Calculated properties

Crystal  Symmetry  System  Functional  Remark  Result
MgLa2Sn9  P4/mmm  Ga replacing Sn (site 3 of 4), 1 out of 18  OFR2  doubtful: it includes the strain energy of another functional's geometry  ΔE_sub 0.22 eV
ScNi2Zn  P4/mmm  neutral Sc vacancy, 32-atom cell, from the pure elements  DFT (LDA)  doubtful: it includes the strain energy of another functional's geometry  ΔEf 3.83 eV
ZrTi6N7  I4/mmm  C substituting for N (site 1 of 4), 7.14% C  DFT-r2SCAN  -  average DOS within approximately ±0.4 eV of the Fermi level 0.401 states/eV per atom
TiRu5Si4 (101) surface  P4/mmm  11.5 Å thin film  DFT-PBEsol  -  work function φ 4.40 eV
HfNb2TiO8  Pmm2  neutral antisite Ti on the Nb sublattice (site 1 of 2), 24-atom cell, μi = μi(pure element)  rMS-RPBEl  doubtful: it includes the strain energy of another functional's geometry  ΔEf -2.05 eV
Y2Ir4RhB4  Fmmm  C replacing B, 8.33% C substitution  DFT-PBEsol  doubtful: the average over energy may be far from the value at the Fermi level itself, and can even change the other way  average DOS within approximately ±0.4 eV of the Fermi level 0.295 states/eV per atom
Mg2HfTi3O10  Cm  -  r2SCAN-L  doubtful: it includes the strain energy of another functional's geometry  mixing energy relative to MgTi2O5 and MgHf2O5 in the Cmcm structure 12.32 meV/atom
CuCo2As2O8  P-1  -  DFT-HSE06  -  total magnetic moment per atom 0.54 Bohr magnetons per atom
MnCoAl12  Amm2  neutral Al vacancy (next to 10 Al and 1 Mn), 42-atom cell, from the pure elements  DFT-r2SCAN  -  ΔEf 0.51 eV
Sr2NF (strontium nitride fluoride)  Fd-3m  (001) surface plane, 13.2 Å thin film  DFT-PBEsol  -  ionization potential 2.56 eV
AuF2  Cmce  sheet, 2 layers  r2SCAN+D3(BJ)  doubtful: the k-mesh, or the interpolation on it, may be too coarse  average DOS within approximately ±0.2 eV of the Fermi level 0.357 states/eV per atom
ZrIrGa2 (010) surface  Cmcm  9.7 Å thin film  DFT-PBEsol  -  average DOS within approximately ±0.2 eV of the Fermi level 0.632 states/eV per atom
InGa3BP5 (11-20) surface  R3m  5.7 Å thin film  DFT-r2SCAN  doubtful: the cells may differ in a second way, such as a distortion that only some of them made, so their differences needn't come from the stated change  calculated bandgap 0.42 eV
Mg3HfIn4  C2/m  Pb replacing Mg (next to 4 Hf and 8 In), 1 out of 12  DFT-HSE06  -  average DOS within approximately ±0.4 eV of the Fermi level 0.400 states/eV per atom
LaNi4In6 (001) surface  I-42m  14.2 Å thin film  HISS  -  work function φ 4.35 eV
Cu11Al  P-62m  Pd substituting for Cu (site 4 of 4), 1 in 33  HISS  doubtful  average DOS within approximately ±0.4 eV of the Fermi level 0.192 states/eV per atom
Cd2HgTe3 (010) surface  Cmc21  11.9 Å thin film  r2SCAN+rVV10  -  calculated smallest valence-to-conduction band gap at the same k-point 1.305 eV
Sn2SiGe3 (100) surface  I-4m2  6.3 Å layer with hydrogen surface passivation  DFT-HSE06  doubtful: this k-mesh is coarse for a metal  electron affinity χ 3.37 eV
BaCdS2  Pnma  Tl replacing Cd, 1 out of 8  N12  -  calculated max. energy gap near EF 0.881 eV; calculated HOMO-LUMO gap 0.000 eV
HgZnS2  -  (100) thin film, ca. 10 Å thick, in the ordered crystal's own setting  HISS+SOC  -  calculated bandgap 2.70 eV
Pt5Ni3Si8  Pm  -  DFT-PBEsol  -  average DOS within approximately ±0.4 eV of the Fermi level 0.264 states/eV per atom
Y3Sc2InN6  Cm  Pb replacing Y (site 2 of 3), 1 out of 6  PET-OMat-S+D3(BJ) (machine-learned potential)  -  ΔE_sub 5.83 eV
NbW3Rh4Ni8  I4/mmm  -  DFT-PBEsol  -  incompressibility 272 GPa
Sr2Zn3Ga4Ge  P-4m2  neutral Ge-on-Zn antisite (4-fold site), 30-atom cell, from the pure elements  DFT-HSE06  doubtful: it includes the strain energy of another functional's geometry  ΔEf 0.01 eV
PtRh2S4  I41/amd  -  DFT-r2SCAN  -  average DOS within approximately ±0.4 eV of the Fermi level 0.514 states/eV per atom
ZrMn6AlIn4Sn  P-6m2  -  DFT-r2SCAN  -  average DOS within approximately ±0.4 eV of the Fermi level 0.591 states/eV per atom; spin polarisation in the vicinity of the Fermi level -32.77 %; largest single-site spin moment (m_max) 3.718 μ_B; mixing energy relative to ZrMn6AlSn5 and ZrMn6AlIn5 in the P-6m2 structure 14.20 meV/atom
InAl2As3  P1  neutral In vacancy (site 2 of 2), 24-atom cell, μi = μi(pure element)  DFT (LDA)  doubtful: it includes the strain energy of another functional's geometry  ΔEf 3.35 eV
La5Ga4Al  P4/mmm  (101) surface, 14.6 Å film  DFT-HSE06  doubtful: it includes the strain energy of another functional's geometry  E_surf 1.12 J m-2
TiIrGe  P63/mmc  -  DFT-r2SCAN  -  lattice constant a 4.337 Å; lattice constant c 5.458 Å
Zr4NbGa3  I4/mcm  (101) surface, 11.7 Å film  DFT-PBEsol  -  average DOS within approximately ±0.2 eV of the Fermi level 1.079 states/eV per atom
half-Heusler TiPtGe  F-43m  Mo substituting for Ge, 12.5% Mo  DFT-r2SCAN  -  calculated max. energy gap near EF 0.565 eV; calculated HOMO-LUMO gap 0.565 eV
Zr3Ge2  P4/mbm  neutral Ge vacancy, 30-atom cell, Zr-rich  MACE-MPA-0 (machine-learned potential)  -  ΔEf 1.09 eV